Computed values

compound, case, method, remark, result
AlEt3 adsorbed on bare anatase TiO2(101), "coverage 0.86 per nm², reacted: split into AlC4H10 (on O and Ti) and C2H5 (on O), 1 Al-C bond opened", r2SCAN+rVV10, "not checked against measurements; electrons probably enter the slab's conduction band, so it's sensitive to the cell and method; counts from the monomer, though the vapour can be largely dimers; other products may be lower", E_ads for reactive adsorption from the gas phase (negative if exothermic) -2.50 eV
Be-alloyed rock-salt MgO containing 2 Be in place of Mg per 16 formula units, "SG Cm, 1 SQS, stress = 0, pseudocubic a ≤ b ≤ c", LDA, not checked against measurements, unit cell parameter a 4.135 Å; lattice constant b 4.135 Å; length of lattice vector c 4.144 Å; V/Z 17.71 Å3; maximum deviation of the cell angles from 90° 0.5 °
perovskite-structured PrAlO3, "unstressed R-3c structure, pseudo-cubic axes ordered a ≤ b ≤ c", r2SCAN+rVV10, -, unit cell parameter a 3.761 Å; lattice constant b 3.762 Å; length of lattice vector c 3.762 Å; V/Z 53.23 Å3
pair of neutral H and W atoms in vacuum, "lowest-energy electronic solution found, head-on encounter, energy as ECM", scalar-relativistic r2SCAN, not checked against measurements, distance of closest approach at 300 eV 0.3688 Å; distance of closest approach at 1000 eV 0.2224 Å; distance of closest approach at 3000 eV 0.1287 Å
CoCp2 adsorbed on β-Si3N4(0001) with 6.0 F and 6.0 NH per nm², "intact molecule, surface coverage 0.67 nm^-2", rev-vdW-DF2//r2SCAN+rVV10, not checked against measurements, "energy of adsorption, negative when adsorption is favorable -0.41 eV"
adsorbed SiH2N(C(CH3)(NCH(CH3)2))(CH(CH3)2) on the silicon-terminated (111) surface of CoSi2, -, rev-vdW-DF2, -, q_ads (Bader) -0.14 e; Δφ on adsorption at 1.49 nm² per adsorbate -1.18 eV; maximum harmonic vibrational wavenumber of the adsorbate 3111 cm⁻¹
wurtzite GaN doped with 41.7% Y on the cation sites, "single-domain, fully relaxed Ga28Y20N48 supercell, one special quasi-random structure", r2SCAN+rVV10, -, clamped-ion piezoelectric coefficient e33 -0.76 C/m²; e33 (internal-strain contribution) 2.83 C/m²; clamped-ion elastic constant C33 310 GPa
"InGaZnO4 (amorphous, quench rate = 3 K/ps)", "Zn atom (bonded to 5 O at 1.91 to 2.49 Å), defect-free quenched configuration #5", r²SCAN, such values missed their lab check; a learned potential made the glass, C_Q (e²qQ/h) of ⁶⁷Zn 24.2 MHz; electric field gradient asymmetry parameter 0.24
the reaction HN(CH3)2* → N(CH3)2* + H* on Si-terminated NbSi2(10-12), -, RPBE//rev-vdW-DF2, -, "forward barrier Ea,fwd, referenced to the adsorbed reactant 1.10 eV; ETS − E(gas-phase reactant) 0.63 eV"
"aqueous SiH(SiH3)2-H + HF2⁻ reaction (Si-H cleavage, Si cluster model)", "associative attack at 1 molar etchant, with 4 more water molecules included explicitly", ωB97M-V/SMD//B3LYP-D4, this method missed its lab check, "maximum Gibbs energy rise from the reactants or any minimum to a later transition state at 25 °C 79.1 kJ mol⁻¹; base-10 logarithm of the per-bond Eyring rate in s⁻¹ at 25 °C and an etchant concentration of 1 mol L⁻¹ -1.1; log10 k_Eyring (second order, per bond, k in L mol⁻¹ s⁻¹, dilute limit, 25 °C) -1.1"
amorphous In-Ga-O with In:Ga = 1:1, "Ga atom (bonded to 4 O at 1.78 to 1.93 Å), defect-free quenched configuration #3", r2SCAN with semicore states, "such values missed their lab check; a learned potential made the glass; the sign means little, as η is near 1", ⁷¹Ga quadrupolar coupling constant C_Q -23.0 MHz
a shorted capacitor of wurtzite Zn0.67Mg0.33O (0001) between N-ended TiN(111) electrodes, "8 cation planes thick, ordered alloy with zigzag chains of the rarer cation, rock-salt TiN strained to fit the film, abrupt single-domain model, at the interface that the polarization points toward", r2SCAN+rVV10, not checked against measurements; the electrode is strained by up to 6.1%; an electrode reconstructed, "density of atomic contacts across the interface between film-side Zn and electrode-side Ti 11.0 per nm²; min. contact length (film Zn to electrode Ti) 2.98 Å; avg. contact length, film Zn to electrode Ti 3.20 Å; density of atomic contacts across the interface between film-side Mg and electrode-side Ti 11.0 per nm²; min. contact length (film Mg to electrode Ti) 3.05 Å; avg. contact length, film Mg to electrode Ti 3.27 Å"